First-principles data

At the DFT (PBEsol) level, a neutral strontium vacancy (VSr) (site 2 of 3) in Sr7Au3 (P6_3mc) (40-atom cell) shows a mean density of states in a window of roughly ±0.4 eV centred on EF of 0.773 states/eV per atom. According to DFT (LDA), a substitutional nickel impurity at the cobalt site (NiCo) in Sc3CoAl5 (Amm2) (1 in 4) has a mean density of states in a window of roughly ±0.4 eV centred on EF of 0.516 states/eV per atom. According to hybrid DFT (HSE06), Ca substituting for Na (7-fold site) in Na2PdS2 (Cmc21) (1 in 12) has a computed largest Eg near the Fermi energy of 1.883 eV and a computed HOMO-LUMO gap of 0.000 eV. At the DFT (PBEsol) level, Mg substituting for Ag (next to 6 Al and 3 Y) in YAgAl (P31m) (1 in 9) shows a mean density of states in a window of roughly ±0.4 eV centred on EF of 0.578 states/eV per atom. According to DFT (r2SCAN), HfZr3C2S2 (P3m1) has an a-axis lattice constant of 3.414 angstrom and a c-axis lattice parameter of 12.15 angstrom. At the SevenNet-0 (machine-learned potential) level, YbNiAl (P-62m) shows an average volume per atom of 17.9 Å^3/atom. At the PET-OMAD-S (machine-learned potential) level, TiRh4Al5 (P4/mmm) shows a formation energy of -0.94 eV per atom. At the DFT (LDA) level, a neutral rubidium vacancy (VRb) in Rb2CaAgF6 (P4/mmm) (30-atom cell, from the pure elements) (remark: doubtful: it includes the strain energy of another functional's geometry) shows a ΔEf of 5.48 eV. At the hybrid DFT (HSE06) level, Te substituting for Ni in Ni2SiO4 (Fd-3m) (1 in 8) shows an average distance from the impurity site to the 6 nearest atoms of 2.405 angstrom and an atomic volume change ΔΩ/Ω0 of 12.50 %. According to DFT (r2SCAN), the (010) PdAuAg4 surface (C2/m) (4.1 Å film) (remark: doubtful) has a mean density of states in a window of roughly ±0.2 eV centred on EF of 0.297 states/eV per atom. At the DFT (r2SCAN) level, a substitutional ruthenium impurity at the aluminum site (RuAl) in B8 aluminium phosphide (1 in 18) shows an a-axis lattice constant of 3.616 angstrom, a c-axis lattice parameter of 5.611 angstrom, an average distance from the impurity site to the 6 nearest atoms of 2.473 angstrom and an atomic volume change ΔΩ/Ω0 of -0.672 %. According to DFT (PBEsol), TiWCo3Pt3 (P-4m2) has an a-axis lattice constant of 3.753 angstrom, a c-axis lattice parameter of 7.577 angstrom, a ρ_calc of 15.46 g/cm3, a mean nearest-neighbour distance of 2.620 angstrom and an average nearest-neighbor distance around W (CN = 12) of 2.669 angstrom. According to DFT (PBEsol), a neutral tantalum antisite on the molybdenum site (TaMo) (8-fold site) in Ta3WMo4 (P4/mmm) (32-atom cell, from the pure elements) has a ΔEf of 0.45 eV. According to hybrid DFT (HSE06), the (010) IrSiTe surface (P2_1/c) (6.3 Å film) has a computed bandgap energy of 0.47 eV. At the PET-OMAD-S (machine-learned potential) level, the (101) Ta4Ir surface (I4/m) (9.0 Å film) shows an E_surf of 2.98 J/m2. At the DFT (PBEsol) level, FeB-type lanthanum monosilicide shows a mean density of states in a window of roughly ±0.2 eV centred on EF of 0.875 states/eV per atom. According to DFT (r2SCAN), a substitutional lanthanum impurity at the barium site (LaBa) in barium silicide (R-3m) (1 in 8) has an a-axis lattice constant of 4.020 angstrom, a c-axis lattice parameter of 33.38 angstrom, an average distance from the impurity site to the 16 nearest atoms of 3.640 angstrom and an atomic volume change ΔΩ/Ω0 of -1.843 %. At the DFT (r2SCAN) level, Cu5Pd3Sn3 (Cm) shows an average nearest-neighbor distance around Pd (CN = 12) of 2.778 angstrom and an average nearest-neighbor distance around Cu (CN = 12) of 2.767 angstrom. At the r2SCAN+rVV10 level, a substitutional copper impurity at the silicon site (CuSi) (next to 8 Mo and 2 Si) in pentamolybdenum trisilicide (C2/c) (1 in 12) shows a mean density of states in a window of roughly ±0.4 eV centred on EF of 0.579 states/eV per atom. At the DFT (PBEsol) level, a neutral yttrium vacancy (VY) in Ba3MgY3Se8 (R-3m) (30-atom cell) shows a mean density of states in a window of roughly ±0.4 eV centred on EF of 0.327 states/eV per atom. At the DFT (r2SCAN) level, a (10-10) slab of SrPt2CuSi2 (about 11 Å thick (on the ordered crystal's own axes), with Pd for the outermost Pt) shows a work function of 4.38 eV. At the DFT (PBEsol) level, the (110) Rb2VF2Cl4 surface (C2/m) (11.2 Å film) shows a largest atomic spin magnetic moment of 0.763 Bohr magnetons. At the DFT (PBEsol) level, a (010) film of MoPt2Si2Ge (about 9 Å thick (on the ordered crystal's own axes), with V for the outermost Si) shows a work function of 3.74 eV. According to DFT (PBEsol), HfNiAl (P-62m) has an average volume per atom of 15.2 Å^3/atom. According to CAM-B3LYP, a substitutional arsenic impurity at the selenium site (AsSe) (site 1 of 3) in La3AgSiSe7 (P6_3) (1 in 28) has a computed HOMO-LUMO gap of 3.591 eV, a net spin magnetisation per cell of 1 Bohr magnetons and a largest atomic spin magnetic moment of 0.342 Bohr magnetons. At the DFT (LDA) level, a neutral As vacancy (next to 3 Al and 3 In) in In3AlAs4 (R-3m) (32-atom cell) (remark: doubtful) shows a mean density of states in a window of roughly ±0.4 eV centred on EF of 0.414 states/eV per atom. According to rVV10, TaWV2S8 (Pmm2) has an a-axis lattice constant of 3.259 angstrom, a unit-cell parameter b of 12.20 angstrom and a c-axis lattice parameter of 5.646 angstrom. According to DFT (LDA), a freestanding sheet of HfPt3Se8 (C2/m) (1 layer) has a valence band maximum below the vacuum level of 5.39 eV. According to DFT (r2SCAN), a neutral C interstitial in TiVCSi (Pmm2) (32-atom cell) (remark: doubtful: the average over energy may be far from the value at the Fermi level itself, and can even change the other way) has a mean density of states in a window of roughly ±0.4 eV centred on EF of 0.539 states/eV per atom. According to MS0, Cu2VSe2S2 (Cmm2) (remark: doubtful: it includes the strain energy of another functional's geometry) has an alloy formation enthalpy from the P-42m parent compounds Cu2VS4 and Cu2VSe4 of -1.827 meV/atom. According to DFT (LDA), the (100) NaHgPS4 surface (I-4) (9.5 Å film) (remark: doubtful: the cells may differ in a second way, such as a distortion that only some of them made, so their differences needn't come from the stated change) has a valence band maximum below the vacuum level of 5.63 eV. At the DFT (PBEsol) level, ordered Hg0.25Mg0.75Te (Cm) shows a hole effective mass (harmonic mean over directions) of 0.187 m0.